Computed values

L12 PtNi₃ (space group No. 221), +2% biaxial strain in the (110) plane, other dimensions held by MGGAC -> magnetic moment 0.74 μB per atom [experiment: unstrained PtNi3 (Cu3Au type (L1_2), ordered, Pm-3m): saturation moment per atom 0.38 μB (annealed, ordered; extrapolated to 0 K)]
rhombohedral NiSnO₃ (nickel(II) stannate) (space group No. 148), -0.75% uniaxial strain along [11-20] by GGA-PBEsol -> magnetic moment 0.40 μB per atom